Calculated properties

[HSEsol] CoNi3Mn2 [P3m1] (remark: doubtful: the cell isn't fully relaxed): D(E) averaged from about 0.2 eV below to about 0.2 eV above EF = 0.361 states/eV per atom, spin polarization P close to the Fermi level = -39.30 %, largest atomic spin magnetic moment = 3.989 Bohr magnetons
[HSE06] AgCu4Sn [F-43m]: D(E) averaged from about 0.2 eV below to about 0.2 eV above EF = 0.339 states/eV per atom
[PBEsol] MoV2C2 [R-3m]: D(E) averaged from about 0.2 eV below to about 0.2 eV above EF = 0.748 states/eV per atom, isotropic shear modulus μ (Hill approximation) = 139.6 GPa, VRH Young's modulus = 354.5 GPa, second-order elastic constant C11 = 488.9 GPa, second-order elastic constant C12 = 127.2 GPa, second-order elastic constant C13 = 162.1 GPa
[PBEsol] Sc3CoIn2 [P4/mmm]: D(E) averaged from about 0.2 eV below to about 0.2 eV above EF = 0.529 states/eV per atom, spin polarization P close to the Fermi level = -2.58 %, isotropic shear modulus μ (Hill approximation) = 39.57 GPa, VRH Young's modulus = 102.9 GPa, second-order elastic constant C11 = 137.1 GPa, second-order elastic constant C12 = 40.79 GPa